Calculated properties

According to optB88-vdW//rev-vdW-DF2, the surface step NH3* + O* → NH2* + OH* on the (111) face of iridium (remark: the same calculation in rev-vdW-DF2 missed its lab check) has an activation energy relative to the separately adsorbed reactants of 1.02 eV.

According to r²SCAN+rVV10, wurtzite GaN with 18.8% Zn on the cation sublattice compensated by V_N on 6.25% of N sites (σ = 0, Ga39Zn9N45 SQS (one configuration), homogeneous P reversal, wurtzite → h-BN-like → inverted wurtzite) (remark: this method missed its lab check; real films switch at far lower fields) has an intrinsic coercive field from max. dE/dP along the path, forward switching of 39.8 MV/cm and an intrinsic coercive field from the maximum slope of the switching path, backward of 38.6 MV/cm.

According to r²SCAN, the point defect S_{O} in corundum (alumina) (q = 0) (remark: such values missed their lab check, which had only other elements) has an Al 2p binding-energy shift from the defect-free crystal in the initial-state approximation (average of 2 atoms 2.1 Å from the defect center) of -0.29 eV and an Al 2p binding-energy shift from the defect-free crystal in the initial-state approximation (average of 2 atoms 2.2 Å from the defect center) of -0.11 eV.

At the harmonic transition-state theory on rev-vdW-DF2 level, the reaction Ru(dmbd)(CO)* → Ru(dmbd)* + CO* on Ru(10-11) (dmbd: 2,3-dimethylbutadiene) (remark: this method missed its lab check on barriers) shows a log10(k_f/s⁻¹) at 200 °C of 9.4, a log10(k_f/s⁻¹) at 300 °C of 10.1, a log10(k_f/s⁻¹) at 400 °C of 10.7 and a 300 °C reverse rate constant per site at unit coverages, log10(k/s⁻¹) of 10.2.

At the optB88-vdW//rev-vdW-DF2 level, Al(CH3CH(CH2)CH3)Cl2* decomposition to Al(CH3CH(CH2)CH3)Cl* + Cl* over the Al/Ni-terminated (110) surface of NiAl (remark: the same calculation in rev-vdW-DF2 missed its lab check) shows an activation energy (E_a) relative to the adsorbed reactant state of 0.49 eV and a transition-state energy referenced to the vapor-phase reactant of -1.37 eV.

According to ωB97M-V//ωB97X-D3(BJ), the gas-phase dissociation HfF(NMe2)3⁻ → HfF(NMe2)2⁻ + NMe2 (remark: not checked against measurements; the ion is at best metastable) has a fragmentation energy at 0 K of 3.16 eV.

At the vdW-DF2 level, adsorbed VCl4 on bare Cu(111) (molecular adsorption, coverage 1.14 nm⁻²) (remark: the same calculation in r2SCAN+rVV10 missed its lab check) shows an E_ads (negative for stable adsorption) of -0.66 eV.

At the a collision-limit estimate on CCSD(T)//PBE0-D3(BJ) level, the gas-phase reaction MoF2(OH)3 → MoF(OH)3 + F (remark: not checked against measurements) shows a log10 of an upper bound on the high-pressure rate constant in s⁻¹ at 200 °C of -30.3, a log10 of an upper bound on the high-pressure rate constant in s⁻¹ at 300 °C of -22.0 and a log10 of an upper bound on the high-pressure rate constant in s⁻¹ at 400 °C of -16.2.

According to HSE06, interstitial H in amorphous In-Ga-Zn oxide (In:Ga:Zn = 3:2:1) (remark: a learned potential made the glass; not checked against measurements; the RPA puts such levels lower in energy) has a width (standard deviation) of the distribution of (+1/-1) transition levels over sites (charge -1 limited to the hydride form) of 0.16 eV.

According to r²SCAN-D4//ωB97X-D3(BJ), the gas-phase dissociative ionization e⁻ + SiBr(OMe)2 → Si(OMe)2 + Br⁺ + 2 e⁻ (remark: not checked against measurements) has a 0 K thermochemical limit for the reaction of 14.20 eV.

At the HSE06 on r²SCAN geometries level, an O atom (neighbours Ga at 1.88 Å (which has 4 O), Ga at 1.88 Å (4 O), Ga at 1.92 Å (3 O); 2.96 Å from the defect) at an O vacancy holding one H (charge 0; as H on metal; the missing O was bonded to 2 Ga and 1 Zn; nearest metals Ga at 1.6 Å, Ga at 1.8 Å, Zn at 2.2 Å, Ga at 2.9 Å and Ga at 3.1 Å) in amorphous Ga-Zn-O with Ga:Zn = 5:1 (remark: a learned potential made the glass; it may ionize in a larger cell; this form is never the stable one in HSE06) shows a spin-up minus spin-down s-electron count in the atomic PAW sphere of 0.007 electrons and a p contribution to the atom's net spin in its projector augmented-wave (PAW) sphere of 0.056 electrons.

According to HISS, a peroxide defect formed by hole self-trapping (charge state +2) in amorphous In-Ga-Zn-O (In:Ga:Zn = 3:1:1) (within a few Å of an O site at the valence band maximum, originally coordinated to one Zn (1.93 Å) and three In (2.15, 2.22, 2.26 Å)) (remark: a learned potential made the glass; not checked against measurements, and a related check on crystals missed; one site in one model) has an E_c − ε(2+/0) of 1.80 eV and an ε(2+/0) − E_v of 1.43 eV.